* amorphous InGaZnO4 (cooled at 3 K/ps), Zn atom (neighbours O at 1.91, 1.95 and 1.98 Å; nearest metal In at 2.95 Å; 2.08 Å from the defect) at an O vacancy (charge +1; the missing O was bonded to 1 Ga and 3 Zn; nearest metals Ga at 1.8 Å, Zn at 2.1 Å, Zn at 2.9 Å, Zn at 3.1 Å and Ga at 3.3 Å): HSE06 on r²SCAN geometries (remark: a learned potential made the glass; it may ionize in a larger cell; this form is never the stable one in HSE06) s-projected atomic spin population (PAW sphere) 0.010 electrons, l = 1 projected spin population in the atom's PAW augmentation sphere 0.011 electrons, d spin density integrated over the atom's PAW sphere 0.007 electrons